Calculations on free holes in cubic inverse perovskite Ca₃SiO with HSE06 + spin-orbit coupling yield a Seebeck coefficient (1e+18 cm⁻³ doping, 600 K) of 439 μV K⁻¹, a Seebeck coefficient (1e+19 cm⁻³ doping, 600 K) of 287 μV K⁻¹ and a Seebeck coefficient (1e+20 cm⁻³ doping, 600 K) of 124 μV K⁻¹.
Calculations on ν-dysprosium borate (absolute temperature 300 K) with r2SCAN yield a κ_ph of 3.2 W/(m·K), a κ_L (isotopically pure) of 3.2 W/(m·K), a lattice thermal conductivity κ_L for 100 nm grains of 2.5 W/(m·K), a lattice thermal diffusivity of 1.3 mm²/s, a C_V/V of 2.45 MJ/(m³ K) and an anharmonic phonon linewidth as a percentage of phonon frequency (weighted by heat capacity) of 2.6.